DFT results

r2SCAN+rVV10 predicts that the reaction H(g) + CH3* → CH2* + H2(g) (abstraction by a radical) at a surface Si atom on otherwise H-covered 3C-SiC(001)-2×1 (a neighbouring Si bears H, 1.52 nm² cell) (remark: not checked against measurements) has a reaction energy (from the separated reactants to the separated products) of -0.40 eV, a reaction energy (from the separated reactants to the adsorbed products, before desorption) of -0.44 eV and a desorption energy of the gaseous product of 0.04 eV.
r2SCAN on r2SCAN+rVV10 geometries gives the reaction La-O + H2O → La-OH + H-O of one molecule with one La-O bond in La₂O₃ in the amorphous state (at one 2.45 Å bond picked for a low transition state, with the attacked La bonded to 6 O, and the leaving O to 4 La at angles of 91°, 102° and 152° to the bond) (remark: the same calculation in r2SCAN+rVV10 missed its lab check on reaction energies; a learned potential made the glass; other bonds change too; the search is unsure in glasses with a metal; the attacked bond doesn't fully break) a reaction energy (from the free gas and the empty glass, negative if favourable) of -1.39 eV.
r2SCAN+rVV10 predicts that the reaction Ti-O + H2S → Ti-SH + H-O of one molecule with one Ti-O bond in TiO₂ in the amorphous state (lowest found in a search over such bonds) (remark: this method missed its lab check on reaction energies; a learned potential made the glass; the search is unsure in glasses with a metal; the attacked bond doesn't fully break; includes a lasting rearrangement of the glass) has a reaction energy (from the free gas and the empty glass, negative if favourable) of -0.11 eV.
RPBE//rev-vdW-DF2 gives AlI₄* → AlI₃* + I* on the Al-terminated Al₃Ti(110) surface (remark: this method puts whole depositions too far uphill; a pose with a barely broken bond is lower) a reaction energy (each species adsorbed separately) of -0.86 eV.